Crystal, Case, Theory, Remark, Bader charge on the adsorbate (net) [e], Work function shift upon adsorption [eV], Maximum harmonic vibrational wavenumber of the adsorbate [cm^-1]
Ru(tmm)(CO)3 adsorbed on Ru(10-15) precovered with 8.9 O per nm², "1.69 nm² cell, tmm: trimethylenemethane", rev-vdW-DF2, "the layer rearranges into a higher form than its reference, and a lower one may exist; an adsorbed state may be short-lived; the layer has a lower arrangement that the search missed; the search may have missed a lower arrangement of the layer", -0.54, 0.04, 3118
Si2H6 adsorbate on Mo(321) precovered with acetylacetonate (acac) at an areal density of 1.8 nm⁻², "1.67 nm² cell, acac: acetylacetonate", rev-vdW-DF2, "an adsorbed state may be short-lived; only a state on top of the layer, and a chemisorbed one may have been missed; it may split as it lands; the layer has a lower arrangement that the search missed", 0.01, 0.12, 2179